compound	system	theory	remark	isotropic hyperfine parameter a for ¹¹B [MHz]	axial part b of the boron-11 hyperfine tensor (where A∥ = a + 2b) [MHz]	boron-11 quadrupole coupling constant (QCC) [MHz]	Voronoi spin population of the atom [electrons]
c-BN	manganese-for-boron substitution (MnB), charge +1, spin 1/2, about D2d symmetry, nucleus: B with 4 N at 1.56 to 1.57 Å, 3.62 Å from the atom with the most spin, mean of 4 alike	PBEsol on HSE06 geometries	not a gapped ground state in this method	0.15	0.57	-0.10	0.000